Calculations on In2Ru3W in P4/mmm, No. 123 with r2SCAN yield an E_form of -0.02 eV/atom.
With r2SCAN, we obtain for RuCuAl2 in Cmme an E_form of -0.54 eV/atom.
With PBEsol, we obtain for Ag5AuHf6 in Cmm2, No. 35 an E_form of -0.22 eV/atom.
With PBEsol, we obtain for BHf2Te in R-3m, No. 166 an E_form of -0.74 eV/atom.
Calculations on S2V3 in I4/mmm, No. 139 with vdW-DF2 yield an E_form of -0.71 eV/atom.
Calculations on AuCu2GeLa4 in Pmm2, No. 25 with HSE06 yield an E_form of -0.52 eV/atom.
Calculations on AsBe2PRa in Cmcm, No. 63 with r2SCAN yield an E_form of -0.75 eV/atom.
With LDA, we obtain for AlCuSTe in I212121, No. 24 an E_form of -0.54 eV/atom.
Calculations on Ca2LaRuSr in P4/mmm, No. 123 with HSE06 yield an E_form of -0.05 eV/atom.
Calculations on GaLi2Se4Tl in I-4, No. 82 with SOGGA (remark: doubtful: it includes the strain energy of another functional's geometry) yield an E_form of -0.70 eV/atom.
With r2SCAN, we obtain for MoPd in Pmma, No. 51 an E_form of 0.01 eV/atom.
With HSE06, we obtain for CuGePSe in R3m, No. 160 an E_form of -0.22 eV/atom.
With rev-vdW-DF2, we obtain for AuClCs3I2K in Pm, No. 6 (remark: doubtful: it includes the strain energy of another functional's geometry) an E_form of -1.47 eV/atom.
Calculations on Al2Ga2SSe2Te in Pm, No. 6 with rVV10 yield an E_form of -0.64 eV/atom.
Calculations on O2PbS2SrZn2 in P3m1, No. 156 with rVV10 yield an E_form of -1.54 eV/atom.
Calculations on HfN4Ti2Zr in Cmmm, No. 65 with r2SCAN yield an E_form of -1.88 eV/atom.
Calculations on Cu2Se2Sr in P-3m1, No. 164 with r2SCAN yield an E_form of -0.98 eV/atom.
Calculations on ILi6O5Sb in F-43m, No. 216 with vdW-DF2 yield an E_form of -2.00 eV/atom.
With PBEsol+D3(BJ), we obtain for AlAsHgSeTe3 in P1, No. 1 (remark: doubtful: it includes the strain energy of another functional's geometry) an E_form of -0.04 eV/atom.
Calculations on Zr2NbIn in P4/mmm with PBEsol yield an E_form of -0.21 eV/atom.
With r2SCAN, we obtain for MgSrTe2 in R-3m, No. 166 an E_form of -1.47 eV/atom.
Calculations on Sr2Bi2O2S3 in C2/m with PBEsol+D3(BJ) (remark: doubtful: it includes the strain energy of another functional's geometry) yield an E_form of -1.69 eV/atom.
With LDA, we obtain for CuGa3Ge2Mg3 in P-62m, No. 189 an E_form of -0.17 eV/atom.
Calculations on BCuHgTe4Zn in I-4, No. 82 with LDA yield an E_form of 0.03 eV/atom.